When V2Rh3 (Immm) is calculated with DFT-PBEsol, the lattice constant a is 2.701 angstrom, the b is 3.586 angstrom, the lattice parameter c is 13.74 angstrom, the mass density is 10.24 g/cc and the mean distance to the closest neighbouring atom is 2.582 angstrom.